Within r2SCAN molecular dynamics, one impact of a neutral 25 eV Xe atom on clean (110)-oriented tungsten surface (normally incident, aimed 0.87 Å from a top-layer W atom and 0.84 Å from one 2.1 Å deep, substrate temperature 0 K, depths relative to the highest substrate atom, negative above it) (remark: one trajectory, not a mean) is found to have a kinetic energy of the impinging particle at a simulation time of 60.8 fs of 4.68 eV, a kinetic energy of the impinging particle at a simulation time of 89 fs of 3.31 eV, a kinetic energy of the impinging particle at a simulation time of 137.9 fs of 5.12 eV, a kinetic energy of the impinging particle at a simulation time of 161.4 fs of 5.23 eV, a kinetic energy of the impinging particle at a simulation time of 184.9 fs of 5.24 eV and a kinetic energy of the impinging particle at a simulation time of 231.8 fs of 5.19 eV.
Within r2SCAN molecular dynamics, one impact of a neutral 25 eV Ne atom on amorphous SiO2 with 1.4 free OH per nm² (incident along the normal, on a line that passes 0.34 Å from O 0.6 Å below the top and 1.46 Å from Si 1.2 Å below the top, slab at 0 K, at the moment of the greatest force on the projectile) (remark: the total energy wasn't well conserved; one trajectory, not a mean; a learned potential made the glass) is found to have a kinetic energy carried by the projectile of 6.64 eV.